Calculated properties

Within DD-PBE0 on HSE06 geometries, the V_Si–O_C complex in 4H-silicon carbide (4H polytype, charge 0, spin 1, on the hexagonal site of C and the quasi-cubic site of Si, about Cs symmetry, nucleus: C with 3 Si at 1.82 to 1.83 Å, 3.3 Å from the atom with the most spin) is found to have a ¹³C isotropic hyperfine parameter a_iso of 61.8 MHz, an axial component b of the carbon-13 hyperfine tensor (A∥ = a + 2b) of 18.5 MHz and a spin density integrated over the atom's Voronoi cell of 0.427 electrons. The point defect As_C in diamond (carbon) (charge 0, spin 1/2, about C3v symmetry, nucleus: C with 4 C at 1.54 to 1.56 Å, 2.93 Å from the atom with the most spin, mean of 3 alike) was studied in PBEsol on HSE06 geometries (remark: the cell is far too small for this state), where its ¹³C isotropic hyperfine parameter a_iso equals 24.9 MHz, its axial component b of the carbon-13 hyperfine tensor (A∥ = a + 2b) equals 0.12 MHz and its spin density integrated over the atom's Voronoi cell equals 0.008 electrons. C on N's site in h-BN (P63/mmc) (at the measured lattice, charge 0, spin 1/2, about D3h symmetry, nucleus: C with 3 B at 1.51 Å, part of the defect and with the most spin) was studied in r²SCAN on HSE06 geometries (remark: in a test radical the isotropic part was over 25% off the all-electron value), where its ¹³C isotropic hyperfine parameter a_iso equals 66.7 MHz and its axial component b of the carbon-13 hyperfine tensor (A∥ = a + 2b) equals 54.8 MHz.